{"formula": "ScPtPd2", "sg": "P4/mmm", "case": "at 10 GPa", "xc": "PET-OMat-S (machine-learned potential)", "volume [Å³ per atom]": 15.2}